Crystal & System & Method & Remark & Result \\
\hline
gas-phase reaction Cd(OEt)2 → CdH(OEt) + MeCHO & - & r2SCAN-D4//PBE0-D3(BJ) & not checked against measurements & activation enthalpy at 298 K (one step) 127.2 kJ/mol \\
gas-phase reaction Ir(C5Me5)(chd) + H2 → IrH(chd) + C5Me5H & chd: 1,3-cyclohexadiene & r2SCAN-D4//PBE0-D3(BJ) & not checked against measurements; the saddle lies below the separated products; oxidative addition wasn't searched & activation enthalpy at 298 K (one step, from separated reactants) 123.2 kJ/mol \\
gas-phase reaction SeH(iPr) → SeH2 + propene & - & ωB97M(2)//PBE0-D3(BJ) & not checked against measurements & activation enthalpy at 298 K (one step) 252.0 kJ/mol \\
SiH$_{2}$I$_{2}$ + CH$_{3}$OH → SiHI$_{2}$OCH$_{3}$ + H$_{2}$ (gas-phase protonolysis) & - & CCSD(T)//ωB97X-D3(BJ) & the same calculation in ωB97M-V missed its lab check on activation energies; its basis overbinds saddles with such heavy atoms, so the barrier is probably too low & activation enthalpy at 298 K (from separated reactants, singlet path) 117.7 kJ/mol \\
the gas-phase abstraction Ru(cymene)(tmm) + OH → Ru(cyclo[C(CH(CH3)2)CHCHC(CH2)CHCH])(tmm) + H2O & cymene: p-cymene, tmm: trimethylenemethane & PBE0-D3(BJ)//ωB97X-D3(BJ) & the same calculation in ωB97M-V missed its lab check on activation energies & activation enthalpy at 298 K (from separated reactants, doublet path) -50.2 kJ/mol \\
gas-phase reaction MoOCl4 + NH3 → MoOCl3(NH2) + HCl & - & CCSD(T)//ωB97M-V & not checked against measurements; the barrier from the reactants' complex may be much higher & activation enthalpy at 298 K (one step, from separated reactants) 60.8 kJ/mol \\
gas-phase reaction CH2CCHC(CH2)OH → CH2CCCCH2 + H2O & - & r2SCAN+rVV10//PBE0-D3(BJ) & the same calculation in ωB97M-V missed its lab check on main-group barriers & activation enthalpy at 298 K (one step) 304.1 kJ/mol \\
gas-phase reaction Sr(NMe2)2 → SrH(NMe2) + MeN=CH2 & - & r2SCAN-D4//PBE0-D3(BJ) & not checked against measurements; the saddle lies below the separated products & activation enthalpy at 298 K (one step) 93.1 kJ/mol \\
BCl$_{3}$ + HN(CH$_{3}$)$_{2}$ → BCl$_{2}$N(CH$_{3}$)$_{2}$ + HCl (gas-phase protonolysis) & - & PW6B95-D3(BJ)//ωB97X-D3(BJ) & the same calculation in ωB97M-V missed its lab check on activation energies & activation enthalpy at 298 K (from separated reactants, singlet path) -2.4 kJ/mol \\
the gas-phase reaction Al(N(CH3)2)2Br → AlH(N(CH3)2)Br + CH3NCH2 & - & PBE0-D3(BJ) & the same calculation in ωB97M-V missed its lab check on main-group barriers; the saddle lies below the separated products & activation enthalpy at 298 K (one step) 168.6 kJ/mol; activation entropy at 298 K and 1 bar (one step) 11 J/(mol K) \\
gas-phase reaction Al(CH3CH(CH3)O)(CH3)2 + cyclo[OSiH2OSiH2OSiH2OSiH2] → Al(OSiH2OSiH2OSiH2OSiH2CH3)(CH3CH(CH3)O)(CH3) & second reactant: a molecular model of a siloxane ring of four Si; surface modeled: silica & r2SCAN-D4//ωB97X-D3(BJ) & not checked against measurements & activation enthalpy at 298 K (from separated reactants, singlet path) 14.2 kJ/mol \\
the gas-phase reaction Zn(C2H5)I → ZnHI + C2H4 & - & r2SCAN-D4//PBE0-D3(BJ) & the same calculation in ωB97M-V missed its lab check on main-group barriers & activation enthalpy at 298 K (one step) 193.0 kJ/mol \\
gas-phase ligand exchange MoH2Cp2 + AlI3 → MoHCp2I + AlHI2 & - & ωB97M-V//ωB97X-D3(BJ) & not checked against measurements; the saddle lies below the separated products & activation enthalpy at 298 K (from separated reactants, singlet path) 17.4 kJ/mol \\
gas-phase oxidative addition of NH$_{3}$ to Ru(C$_{6}$H$_{6}$) to form RuH(C$_{6}$H$_{6}$)(NH$_{2}$) & - & r2SCAN-D4//ωB97X-D3(BJ) (ωB97X-V for some structures) & the same calculation in ωB97M-V missed its lab check on activation energies & activation enthalpy at 298 K (from separated reactants, triplet path) -26.8 kJ/mol \\
gas-phase reaction WCl5 + cyclo[NHSiH2NHSiH2] → W(cyclo[NSiH2NHSiH2])Cl4 + HCl & second reactant: a molecular model of a silazane ring of two Si; surface modeled: silicon nitride & PW6B95-D3(BJ)//ωB97X-D3(BJ) & not checked against measurements; a structure keeps a stray imaginary mode; strong spin-orbit coupling is left out & activation enthalpy at 298 K (from separated reactants, doublet path) -16.7 kJ/mol \\
gas-phase reaction InMe2(dmp) + HF → InMe2F + NMe2Pr & dmp: 3-dimethylaminopropyl & CCSD(T)//PBE0-D3(BJ) & not checked against measurements; the barrier from the reactants' complex may be much higher & activation enthalpy at 298 K (one step, from separated reactants) 31.6 kJ/mol \\
gas-phase silylation Cu(iPr-amd) + SiH4 → Cu(SiH3) + HiPr-amd & HiPr-amd: N,N'-diisopropylacetamidine, iPr-amd: N,N'-diisopropylacetamidinate & r2SCAN-D4//ωB97X-D3(BJ) & not checked against measurements; the saddle lies below the separated products & activation enthalpy at 298 K (from separated reactants, singlet path) -47.4 kJ/mol \\
gas-phase reaction MoOF4 + cyclo[NHSiH2NHSiH2] → Mo(cyclo[NSiH2NHSiH2])(OH)F4 & second reactant: a molecular model of a silazane ring of two Si; surface modeled: silicon nitride & r2SCAN-D4//ωB97X-D3(BJ) & not checked against measurements; a structure keeps a stray imaginary mode & activation enthalpy at 298 K (from separated reactants, singlet path) 111.6 kJ/mol \\
gas-phase addition reaction of MoO$_{2}$F$_{2}$ with Si$_{2}$H$_{6}$ giving MoO(SiH$_{3}$O)(SiH$_{3}$)F$_{2}$ & - & r2SCAN-D4//ωB97X-D3(BJ) & not checked against measurements & activation enthalpy at 298 K (from separated reactants, singlet path) 106.2 kJ/mol \\
gas-phase reaction SiH3OCH(CH3)2 → CH3CHCH2 + SiH3OH & - & r2SCAN+rVV10//PBE0-D3(BJ) & the same calculation in ωB97M-V missed its lab check on main-group barriers & activation enthalpy at 298 K (one step) 226.4 kJ/mol \\
gas-phase reaction IrH(PF3)4 + NH3 → Ir(NH2)(PF3)4 + H2 & - & CCSD(T)//PBE0-D3(BJ) & not checked against measurements; a lower saddle may have been missed; the barrier from the reactants' complex may be much higher & activation enthalpy at 298 K (one step, from separated reactants) 328.0 kJ/mol \\
gas-phase oxidative addition Ir(hfac)(CO) + NH3 → IrH(hfac)(NH2)(CO) & hfac: hexafluoroacetylacetonate & r2SCAN-D4//ωB97X-D3(BJ) & the same calculation in ωB97M-V missed its lab check on activation energies & activation enthalpy at 298 K (from separated reactants, singlet path) -92.5 kJ/mol \\
oxidative addition reaction RhCl(PF3) + HCl → RhHCl2(PF3) in the gas phase & - & PBE0-D3(BJ)//ωB97X-D3(BJ) & the same calculation in ωB97M-V missed its lab check on activation energies & activation enthalpy at 298 K (from separated reactants, triplet path) 17.8 kJ/mol \\
gas-phase reaction V(NMe2)4 + HF → VF(NMe2)3 + HNMe2 & - & PBE0-D3(BJ) & not checked against measurements; the reactants first form a complex; the barrier from the reactants' complex may be much higher & activation enthalpy at 298 K (one step, from separated reactants) -38.3 kJ/mol; activation entropy at 298 K and 1 bar (one step, from separated reactants) -150 J/(mol K) \\